{"compound": "a-InGaZnO₄ cooled at a rate of 3 × 10¹² K/s", "system": "O atom (bonded to 3 In and 1 Zn; 3.70 Å from the defect) at an O vacancy holding one H (charge -1; as H on metal; the missing O was bonded to 2 Ga and 1 Zn; nearest metals Ga at 1.6 Å, Zn at 1.7 Å, Ga at 2.1 Å, Ga at 3.1 Å and Zn at 3.5 Å)", "method": "LAK on r²SCAN geometries", "remark": "such values missed their lab check; a learned potential made the glass; it may ionize in a larger cell; metals trap two of the electrons, and in HSE06 such forms are almost never as stable as charge +1", "C_Q(¹⁷O) [MHz]": -2.56}